First-principles data

Q: What does GGA-PBEsol give for the band of the Si-H stretch of SiH bonded to two Cl and Si (one mode per cell) at the reacting site after the step SiH2Cl2(g) → SiHCl2* + H* (at the two atoms of one dimer (bare Si and bare Si)) on clean Si0.5Ge0.5(001)-2×1 (2.5 nm² cell) (remark: the product may have lower forms)?
A: The wave number (harmonic) is 2145 cm⁻¹.

Task: estimate the RPBE//r²SCAN+rVV10 result for the reaction N(surface) + 3 HCl(g) → 3 Cl(surface) + NH3(g) on initially bare AlN(10-10), after replacing 2.2 N per nm² by 3 Cl each (0.93 nm² cell) (remark: not checked against measurements).
Answer: mean differential reaction energy over the range from zero to this coverage -3.94 eV and mean ΔE_rxn from 1.1 nm⁻² up to this coverage -3.59 eV